bare a-InGaZnO$_{4}$, O atom (bonded to C, and to Zn of the surface) of intact adsorbed HCOOH, coverage 0.86 per nm²
functional: HSE06 ΔSCF on r2SCAN+rVV10 geometries
remark: its lab check passed, but had no case like this; one small patch, and a learned potential made the glass; at best metastable, as a reacted form is lower; less sure, as electrons probably drifted into a level that the hole pulls down
oxygen 1s ionisation energy referred to the adsorbate-free surface's vacuum level after calibration against a single measured line: 539.01 eV
ΔBE(O 1s) vs. the substrate peak: 2.96 eV

cubic Si [Fd$\bar{3}$m], primary Si recoil, bonded to 4 Si, 144-atom cell at 0 K, kicked along [0.77 -1 0.16], 43° from pointing at a bonded neighbour, on a line that passes 0.7 Å from the Si atom 3.8 Å ahead
functional: r2SCAN molecular dynamics
remark: not checked against measurements; may be too low, as the damage wasn't relaxed
threshold displacement energy for any permanent damage: 13.7 eV
displacement threshold energy E$_{d}$ for creating a Frenkel pair of any atom: 13.7 eV

CO on Al-terminated Al$_{3}$Ta(110)
functional: rev-vdW-DF2
shortest C–Ta bond length between adsorbate and surface: 2.08 angstrom
internal C-O bond length of the adsorbate: 1.18 angstrom

CH$_{3}$_ads on ruthenium (10$\bar{1}$5)
functional: rev-vdW-DF2
remark: this method missed its lab check on binding energies
harmonic-oscillator adsorption free energy at 10 Pa, 200 °C: -1.43 eV
harmonic-oscillator adsorption free energy at 10 Pa, 300 °C: -1.20 eV
harmonic-oscillator adsorption free energy at 10 Pa, 400 °C: -0.96 eV

amorphous HfO$_{2}$ with 6.7 OH per 100 Å² of surface, reaction O-H* + HfI4 → O-HfI3* + HI at a full inhibitor layer of butanethiol (bound by BuSH + OH* → C4H9S* + H2O; 3.3 per nm²), less one molecule per cell,, 1.19 nm² cell
functional: HSE06-D3(BJ)//r2SCAN+rVV10
remark: not checked against measurements; an unconfirmed saddle; one patch of a glass that a learned potential made
transition-state level, with the zero of energy at the separated reactants: -1.14 eV
ΔE‡ (from the adsorbed state): 0.88 eV
TS energy on the inhibited surface relative to that on the uninhibited surface, each at its best site: 1.47 eV

β-Si$_{3}$N$_{4}$(0001) with NH$_{2}$ and NH coverages of 6.0 and 6.0 nm⁻², etch step (*N)2(*NH)Sn(NH2) + HF(g) + H2O(g) → (*N)2(*NH)SnF + H2O(g) + NH3(g) (HF replacing NH2, with H2O as the proton's relay; Sn in place of the reacting Si atom), 1.50 nm² cell
functional: HSE06-D3(BJ)//r2SCAN+rVV10 with a CCSD(T) cluster correction
remark: not checked against measurements
simultaneous adsorption energy of both reactant molecules (below zero when bound): -1.21 eV
ΣE(isolated products) − ΣE(isolated reactants): -0.53 eV
reaction energy from separated reactants to adsorbed products: -1.39 eV
total desorption energy of the two gaseous products: 0.86 eV

MnP-type NiSi(010) / rock-salt TiN(001) junction, listed from the bottom up, matched at 5:16 surface cells, strained by up to 2.4%, each crystal's close-packed rows turned from the last one's by 3°
functional: DFT-r2SCAN
remark: an idealized interface; a lower structure may exist
interlayer spacing (between the lower NiSi and the upper TiN): 2.28 Å
min. interfacial d(Si-N) (bottom NiSi to top TiN): 1.86 angstrom
min. interfacial d(Si-Ti) (bottom NiSi to top TiN): 2.61 angstrom
min. interfacial d(Ni-N) (bottom NiSi to top TiN): 1.89 angstrom
min. interfacial d(Ni-Ti) (bottom NiSi to top TiN): 2.59 angstrom

4H-SiC [P6$_{3}$mc], Al-on-C substitution (AlC), in its lowest form at each charge
functional: DFT-HSE06
remark: the same atoms are lower as another defect; its two charges lie on unlike sites or axes; it may have changed its form; not checked against measurements
thermodynamic transition level (0/-1) relative to the valence band maximum, uniaxial stress along [100] giving -1% strain, energetically preferred orientation: 1.918 eV

α-quartz SiO2(0001) with 9.7 geminal silanols per nm², then modified (OH replaced by Cl: 0.7 per nm²), recoil ejection of Cl from the surface, kick along the outward normal to the Cl atom, which has 1 Cl-Si bond to the surface and is outermost, 1.44 nm² cell at 0 K, one trajectory after a recoil of 6.31 eV
functional: r2SCAN molecular dynamics
local moment μ_Cl (within atomic spheres, t = 8.8 fs): 0.00 μ_B
local moment μ_Cl (within atomic spheres, t = 19.3 fs): 0.00 μ_B
local moment μ_Cl (within atomic spheres, t = 31.3 fs): 0.00 μ_B
local moment μ_Cl (within atomic spheres, t = 46.3 fs): 0.31 μ_B
local moment μ_Cl (within atomic spheres, t = 64.3 fs): 0.35 μ_B
local moment μ_Cl (within atomic spheres, t = 85.3 fs): 0.40 μ_B

alpha-Al2O3 [R-3c], Sb on Al's site, charge +1, spin 1/2, about C3 symmetry, nucleus: Al with 6 O at 1.83 to 2.03 Å, 2.86 Å from the atom with the most spin
functional: DFT-HSE06
remark: this charge is never the stable one
quadrupole coupling constant C$_{Q}$(²⁷Al): 4.79 MHz
asymmetry of the EFG tensor: 0.00
local spin population from Voronoi analysis: -0.001 electrons

prereaction complex for gas-phase formation of Hf(CH$_{3}$O)F$_{3}$ and HF from HfF$_{4}$ and CH$_{3}$OH by protonolysis, singlet
functional: PW6B95-D3(BJ)//ωB97X-D3(BJ)
remark: not checked against measurements
ΔH(298 K) relative to separated reactants: -82.4 kJ mol⁻¹

gas-phase electron-impact dissociative ionization e + SO(OH)$_{2}$ → S(OH)$_{2}$⁺ + O + 2e, parent molecule: sulfurous acid
functional: r2SCAN-D4//ωB97X-D3(BJ)
remark: not checked against measurements
thermochemical onset at 0 K: 13.72 eV

the aqueous cleavage of the Si-Br bond of Si(SiH3)3-Br (a cluster model of silicon after a halogen's etch) by HF2⁻, 3 further explicit waters, etchant at 1 mol/L, associative path
functional: LC-ωPBE-D3(BJ)/SMD//B3LYP-D4
remark: this method missed its lab check
ΔG of the adduct intermediate with respect to the separate reactants at 25 °C: -11.9 kJ mol⁻¹
ΔG(separated reactants → product complex) at 25 °C: -26.0 kJ mol⁻¹

clean Ir(111) surface, N atom (in H3NSi3; bonded to 3 Si, and to Ir of the surface) of reacted trisilylamine (split into H3NSi3 (on Ir) and 6 × H (on Ir)), coverage 0.98 per nm²
functional: r2SCAN+rVV10
remark: other products may be lower
smallest bonded N–Si distance: 1.81 angstrom
N-Si bond length (max): 1.82 angstrom
N–Ir bond length to the surface: 2.20 angstrom
height z (z = 0 at the top heavy atom of the adsorbate-free surface): 2.2 angstrom

interstitial O near the interface of amorphous HfO2 on amorphous InGaZnO4, 3.9 Å into the amorphous HfO2 from interface 1, bonded to 3 Hf + 1 O at charge +2, bonded to 3 Hf at charge -2
functional: DFT-HSE06
remark: one site in one model; a metastable level; the glass itself may hold the carrier; not converged with the cell's size; this method missed its lab check; includes rebonding
unrelaxed trap level (+1 → 0, initial-state geometry) above the valence band top of amorphous InGaZnO$_{4}$: 3.52 eV
Franck-Condon shift in the final state of the +1 → 0 charge transition: 1.66 eV
unrelaxed trap level (0 → +1, initial-state geometry) above the valence band top of amorphous InGaZnO$_{4}$: 0.42 eV
Franck-Condon shift in the final state of the 0 → +1 charge transition: 1.44 eV
configuration-coordinate difference ΔQ between the +1 and 0 charge states: 16.9 amu^½ Å

gaseous SiH3(vinyl), name: vinylsilane
functional: B2GP-PLYP-D3(BJ)//ωB97X-D3(BJ)
remark: not checked against measurements
vertical ionization potential: 10.34 eV
adiabatic ionization energy: 9.77 eV

ligand-dissociation step Mo(N(CH$_{3}$)$_{2}$)* ⟶ Mo* + N(CH$_{3}$)$_{2}$* at the Mo(110) surface
functional: harmonic transition-state theory on r2SCAN+rVV10//rev-vdW-DF2
remark: the same calculation in rev-vdW-DF2 missed its lab check on barriers
lg(k$_{fwd}$/s⁻¹) at 200 °C: 8.1
lg(k$_{fwd}$/s⁻¹) at 300 °C: 9.0
lg(k$_{fwd}$/s⁻¹) at 400 °C: 9.5
common logarithm of the rate constant of the back reaction in s⁻¹ per site, at 300 °C and unit coverages: 7.3

thermal ALD of MoSi2 on Si-terminated tetragonal MoSi2(112) from MoOCl4, then Si2Cl6, then H2, doses: 10 Pa for 2 s then 100 Pa for 10 s then 100 Pa for 10 s, with 5 s purges
functional: a mean-field microkinetic model on r2SCAN+rVV10//rev-vdW-DF2 (worse than guessing on published processes)
remark: this model missed its lab check; some by-products' volatility is assumed; saturation is unsure, as dense layers rebuild the surface; no growth of MoSi2, with solid SiO2 favoured; that may be false, as this functional puts deposition too far uphill
net Mo growth per cycle at 100 °C: 0.00 atoms/nm²
net Si growth per cycle at 100 °C: 0.00 atoms/nm²
net Mo growth per cycle at 200 °C: 0.00 atoms/nm²
net Si growth per cycle at 200 °C: 0.00 atoms/nm²
net Mo growth per cycle at 400 °C: 0.00 atoms/nm²
net Si growth per cycle at 400 °C: 0.00 atoms/nm²

gas-phase reaction MoO2Br2 + HOSiH2OSiH2OH → MoO2(OSiH2OSiH2OH)Br + HBr, path: proton relay through the neighboring OH; second reactant: a molecular model of a pair of neighbouring silanols; surface modeled: silica
functional: r2SCAN-D4 on a saddle from the learned potential OrbMol-v2
remark: not checked against measurements; DFT didn't confirm this saddle; the direct proton transfer may be lower
electronic energy of the singlet transition state relative to the separated reactants: 22.1 kJ mol⁻¹

isolated system of one neutral tellurium atom and one neutral bismuth atom, lowest electronic state found, classical scattering by the repulsive part of the potential, Bi striking Te at rest, by laboratory energy
functional: scalar-relativistic r2SCAN
remark: not checked against measurements
S$_{n}$(E = 264 eV): 776 eV Å²
S$_{n}$(E = 791 eV): 1520 eV Å²
S$_{n}$(E = 2638 eV): 2950 eV Å²
S$_{n}$(E = 7913 eV): 4910 eV Å²

gaseous SH(OEt), name: ethoxohydridosulfur
functional: r2SCAN-D4//ωB97X-D3(BJ)
remark: not checked against measurements
vertical ionization potential: 9.22 eV
adiabatic ionization energy: 8.45 eV
adiabatic electron affinity: 0.60 eV
first VDE of the corresponding monoanion: 2.36 eV

polar orthorhombic (Pca21) Hf0.5Zr0.5O2 with Ge on 3.12% of the cation sites and uncompensated vacancies on 3.12% of the O sites, stress-free, one quasi-random Zr16Hf15GeO62 cell, uniform polarization reversal through the tetragonal structure
functional: DFT-r2SCAN
remark: not checked against measurements
polarisation switching barrier: 48.1 meV per formula unit
energy difference between the reversed and initial states at fixed dopant positions: 27.7 meV per formula unit
spontaneous polarization P$_{s}$ (half the switched charge along c): 46.2 μC/cm²

Be-doped layered hexagonal ZnO (50% of cation sites, layers held flat), stress-free, one quasi-random Zn24Be24O48 cell
functional: r2SCAN+rVV10
volume/cation: 18.94 Å³
axial ratio: 1.584

rutile IrO$_{2}$, averaged over orientations, single crystal with fully diffuse surfaces
functional: PBEsol + a Boltzmann size-effect model
remark: not checked against measurements; its bulk resistivity comes from a calculation that missed its lab check
electrical resistivity at T = 295 K for a square cross-section interconnect line with 5 nm width: 32.1 uOhm cm
electrical resistivity at T = 295 K for a square cross-section interconnect line with 10 nm width: 20.2 uOhm cm
electrical resistivity at T = 295 K for a square cross-section interconnect line with 20 nm width: 14.0 uOhm cm
electrical resistivity at T = 295 K for a square cross-section interconnect line with 50 nm width: 10.4 uOhm cm

sphalerite-type GaN with Mg and Ti occupying 8.33% and 8.33% of the cation sublattice, respectively, stress-free, one quasi-random Ga40Mg4Ti4N48 cell
functional: HSE06 on r2SCAN+rVV10 geometries
remark: not checked against measurements
E − E$_{wz}$: 12.4 meV per formula unit

HfZrO4 [Pc], interstitial H next to interstitial O, polar orthorhombic phase, Hf and Zr in alternate (001) planes, charge 0, spin 1/2, about C1 symmetry, nucleus: O with 2 O at 2.05 to 2.30 Å, 2 Hf at 2.08 to 2.13 Å and 1 Zr at 2.23 Å, part of the defect and with the most spin
functional: DFT-HSE06
remark: this charge is never the stable one
net p-electron spin within the atom's projector augmented-wave sphere: 0.479 electrons

SiCl$_{2}$CH$_{3}$* fragmentation step giving CH$_{3}$* + SiCl$_{2}$* on a NiSi(111) slab with an Ni/Si mixed termination
functional: RPBE//rev-vdW-DF2
remark: not checked against measurements
reaction energy with each species adsorbed separately: -0.39 eV

the aqueous cleavage of the Ge-N bond of Ge(OH)3-NHGeH3 (a cluster model of germanium oxynitride) by HF2⁻, 3 further explicit waters, etchant at 1 mol/L, associative path
functional: ωB97M-V/C-PCM//B3LYP-D4
remark: this method missed its lab check
ΔG(separated reactants → product complex) at 25 °C: -13.0 kJ mol⁻¹

interstitial H in amorphous In-Ga oxide (In:Ga = 3:1), 180-atom sample no. 6
functional: DD-PBE0 + transition-state theory with r2SCAN prefactors
remark: a learned potential made the glass; the activation energy is too high, to judge by measurements
activation energy of the defect diffusion coefficient, charge +1, 100–400 °C: 0.92 eV
base-10 logarithm of the diffusivity prefactor D$_{0}$ in cm²/s in the +1 charge state, 100–400 °C: -2.7

Cu$_{2}$O(100) with 5.6 bridging OH/nm² (model of native copper oxide), tetrakis(dimethylamido)hafnium adsorbed on a full inhibitor layer of butylphosphonic acid (bound by BuPO3H2 + OH* → PC4H10O3* + H2O; 5.6 per nm²), less one molecule per cell,, 1.43 nm² cell
functional: r2SCAN+rVV10
remark: not checked against measurements; the reference layer relaxed to a lower form
energy of molecular adsorption, with negative values meaning bound: -0.72 eV

an isolated pair of neutral C and Y atoms, lowest electronic state found
functional: scalar-relativistic r2SCAN
HOMO energy at 0.4 Å: -3.17 eV
HOMO energy at 0.45 Å: -2.58 eV
HOMO energy at 0.5 Å: -2.09 eV
HOMO energy at 0.6 Å: -2.77 eV
HOMO energy at 0.7 Å: -2.71 eV
HOMO energy at 0.8 Å: -2.77 eV

180° domain boundary on (10$\bar{1}$0) in wurtzite AlN, the zigzag inversion boundary IDB*, at +2% biaxial strain across the polar axis
functional: HSE06 on r2SCAN+rVV10 geometries
remark: not checked against measurements
domain wall energy: 224.7 mJ/m²
Peierls barrier of the domain wall per unit area: 426.6 mJ/m²